Computed values

zinc blende GaP [F$\bar{4}$3m, no. 216], iridium incorporated on the gallium sublattice, charge +2, atom: P with 1 Ir at 2.27 Å and 3 Ga at 2.43 Å, 2.3 Å from the defect by HSE06 ΔSCF on r²SCAN geometries (remark: such values missed their lab check, which had only other elements; one k-point can split like atoms by about 0.3 eV; less sure, as charge may have moved towards the hole) → ΔE$_{B}$(P 2p) relative to the perfect crystal 1.17 eV